{"formula": "Ag2Cu2TiS4", "sg": "I-42m", "case": "Al substituting for Ti, 1 in 4", "xc": "HSE06", "remark": "doubtful", "M_tot per cell [Bohr magnetons]": 1}
{"formula": "zinc telluride (ZnTe)", "sg": "P42/mnm", "case": "(100) face, 11.1 Å thick", "xc": "LDA", "remark": "doubtful: it includes the strain energy of another functional's geometry", "surface energy per unit area [J m⁻²]": 0.27, "experiment": "ZnTe (F-43m): surface energy = 0.56 J/m² ((110) face, fracture energy, fracture experiments)"}
{"formula": "HfNb2B4", "sg": "Immm", "case": "(100) face, 7.9 Å thick", "xc": "r2SCAN+SOC", "surface energy per unit area [J m⁻²]": 3.42}
{"formula": "RbTlIn2I4", "sg": "P2/m", "case": "In(Tl)^{×} defect, 32-atom host supercell", "xc": "EV93", "computed largest gap near E_F [eV]": 2.363, "computed occupied-unoccupied gap [eV]": 2.363}